Computed values

According to r2SCAN with spin–orbit coupling, hole transport in Na2CaP4O12 [P4/nbm] has a Seebeck coefficient at 300 K (doping 1e+21 per cm³) of 47 μV/K.

According to r2SCAN, Ba3MgSn2O9 [P-3m1] has a spin wave stiffness of 904 meV Å² and an exchange stiffness of 3.4 pJ/m.

At the r2SCAN+rVV10 level, a neutral bismuth-site vacancy in La3Cu3Bi4 [I-43d] (bismuth-rich environment) (remark: ends as Cu on Bi's site beside a vacancy of Cu) shows a formation energy of 2.4 eV.

According to r2SCAN+rVV10, Y3Al5O12 (110)/NaHF2 (01-12) has a work of separation of 1.11 J/m² and an interface dipole of 1.58 eV.

At the r2SCAN level, Sr5Si2As [I4/mcm] shows a nearest neighbours (Si–Si) of 2.51 Å, a nearest neighbours (Sr–Si) of 3.23 Å and a nearest neighbours (Sr–As) of 3.42 Å.

According to r2SCAN with spin–orbit coupling, GdOBr (gadolinium oxybromide) [P4/nmm] has an orbital moments (spins along c, Gd) of 0.018 μB and an orbital moments (spins along a, Gd) of 0.016 μB.

At the r2SCAN+rVV10 level, RuSi (100)/Ga3PO7 (11-20) shows a work of separation of 1.91 J/m² and an interface dipole of -0.54 eV.

According to HSE06, fluorine substituting for tellurium in rock salt lead telluride [Fm-3m] (remark: further charges may be stable) has a transition level above valence band (+1/-1) of 1.07 eV and a transition level below conduction band (+1/-1) of 0.08 eV.

According to HSE06 with spin–orbit coupling, electrons as charge carriers in Bi2Sb2Te3Se3 [R3m] has a highest power factor over relaxation time (300 K) of 1.5 ×10¹⁰ W/(m K² s), a highest power factor over relaxation time (600 K) of 4.7 ×10¹⁰ W/(m K² s) and a highest power factor over relaxation time (900 K) of 12 ×10¹⁰ W/(m K² s).

According to r2SCAN, BiRuO4 [Pc] has a rms displacement along one axis at 0 K (Bi) of 0.033 Å, a rms displacement along one axis at 0 K (Ru) of 0.031 Å and a rms displacement along one axis at 0 K (O) of 0.059 Å.

According to r2SCAN with spin–orbit coupling, V4MnRu3 [P4/mmm] has an orbital moments (spins along c, Mn) of 0.013 μB and an orbital moments (spins along a, Mn) of 0.013 μB.

According to HSE06, Pb vacancy in NaPbB5O9 [P21/c] has a transition level above valence band (-1/-2) of 1.84 eV.

At the r2SCAN level, the 197Au nuclear gamma resonance (NGR) spectrum of MnNiAu [Cmcm] shows a quadrupole splitting (Au) of 0.71 mm/s, a field gradient Vzz (Au) of 5.96 ×10²¹ V/m² and a field gradient's asymmetry (Au) of 0.86.

According to HSE06, chromium substituting for aluminum in AlO glass (atomic ratio Al:O = 40:60) (averaged over sites) (remark: this method missed its lab check; a learned potential made the glass) has a vertical level above valence band (charge +2 to +1) of 1.75 eV, a vertical level below conduction band (charge +2 to +1) of 3.70 eV, a vertical level above valence band (charge +1 to 0) of 2.94 eV, a vertical level below conduction band (charge +1 to 0) of 2.52 eV, a vertical level above valence band (charge -1 to 0) of 2.38 eV and a vertical level below conduction band (charge -1 to 0) of 3.09 eV.

According to r2SCAN, AgIrO4 [P-1] has a sizes of spin moments (with spin-orbit coupling, Ir) of 0.22 μB.

At the r2SCAN with HSE06 band edges level, Sc on Cu's site in delafossite CuScO2 [R-3m] (remark: further charges may be stable) shows a unpaired electrons (charge -4) of 0.00.

According to r2SCAN, the 197Au Mössbauer spectrum of BaAgAu2Sn [I-4m2] has a quadrupole splitting (Au) of 2.36 mm/s, a field gradient Vzz (Au) of 19.9 ×10²¹ V/m² and a field gradient's asymmetry (Au) of 0.86.

At the r2SCAN level, ScTi2Pd2In3 [Amm2] shows a best other order less best altermagnet of 2.1 meV per magnetic atom.

At the r2SCAN with HSE06 band edges level, an oxygen-site vacancy in Ag2VO2(AsO4) [P-1] (most favourable growth environment for this defect, position 2i, (x, y, z) = (0.4, 0.62, 0.31)) (remark: further charges may be stable) shows a formation energy with Fermi level in mid gap of 0.70 eV.

At the r2SCAN with HSE06 band edges level, fluorine substituting for oxygen in tetragonal yttrium niobate [I4_1/a] shows a transition level below conduction band (+1/0) of 1.15 eV.

According to HSE06 with spin–orbit coupling, the Ga0.1875Al0.8125Sb/InSb0.3125As0.6875 heterojunction (substrate: InSb0.3125As0.6875(001)) has a hole barrier from the first layer into the second of -0.005 eV and a computed second layer's gap of 0.073 eV.

At the r2SCAN with spin–orbit coupling level, Hf5Mn4Rh [P4/mmm] shows a magnetic anisotropy constant of -1.43 MJ/m³ and a magnetic anisotropy energy of -0.74 meV per magnetic atom.

At the r2SCAN level, the 193Ir Mössbauer spectrum of BaNiIrCu [R3m] shows a quadrupole splitting (Ir) of 1.37 mm/s, a field gradient Vzz (Ir) of 8.85 ×10²¹ V/m² and a field gradient's asymmetry (Ir) of 0.00.

At the r2SCAN level, La6IO12 [R-3] shows an energy above hull of 33 meV/atom, a cohesive energy of 6.15 eV/atom, a density of 6.14 g/cm³ and a formation energy with spin-orbit coupling of -3.046 eV/atom.

At the r2SCAN with HSE06 band edges level, Hf on Y's site in rhombohedral YOF [R-3m] (in the growth that favours it most) shows a formation energy with Fermi level in mid gap of -0.80 eV.

According to r2SCAN with HSE06 band edges, C on O's site in Zn2AlO2N [Cmc21] (in equilibrium with the phases into which the crystal would decompose) (remark: further charges may be stable) has a formation energy with Fermi level at valence band top (charge +4) of -0.45 eV and a formation energy with Fermi level at valence band top (charge +3) of 0.73 eV.

According to r2SCAN+rVV10 shifted to the HSE06 gap, C12H8N2NaO8P [P-1] has a Abbe number of 11.

According to r2SCAN with spin–orbit coupling, SrRh3Cu2 [P6/mmm] has a magnetic anisotropy constant of 0.071 MJ/m³ and a magnetic anisotropy energy of 0.015 meV per magnetic atom.

At the r2SCAN with HSE06 band edges level, boron substituting for indium in ZnInGaO4 (indium gallium zinc oxide) [R3m] (growth conditions most conducive to defect formation) shows a formation energy with Fermi level at valence band top (charge 0) of 2.96 eV.

According to r2SCAN+rVV10, Ba8PtS3I4 [R-3m] has an energy above hull of 17 meV/atom, a cohesive energy of 4.28 eV/atom, a states at Fermi level of 0.45 per eV per atom, an unenhanced Sommerfeld coefficient of 17.1 mJ/(mol K²), a density of 5.22 g/cm³ and a formation energy with spin-orbit coupling of -1.835 eV/atom.

According to r2SCAN with spin–orbit coupling, FeRh4ZnGa2 [P4/mmm] has an orbital moments (spins along c, Fe) of 0.057 μB, an orbital moments (spins along c, Rh) of 0.014 μB, an orbital moments (spins along a, Fe) of 0.054 μB and an orbital moments (spins along a, Rh) of 0.014 μB.

At the r2SCAN with spin–orbit coupling level, TiVZn2 [P4/mmm] shows a magnetic anisotropy constant of 0.052 MJ/m³ and a magnetic anisotropy energy of 0.019 meV per magnetic atom.